trigonal CHfSnZr (P3̄m1, No. 164)
functional: r2SCAN
average Bader charge of Hf: 1.65 e
average Bader charge of Zr: 1.60 e
average Bader charge of Sn: -1.00 e
average Bader charge of C: -2.25 e

trigonal Ag₆AlF₈ (P3̄m1, No. 164)
functional: r2SCAN
average Bader charge of Ag: 0.63 e
average Bader charge of Al: 2.64 e
average Bader charge of F: -0.80 e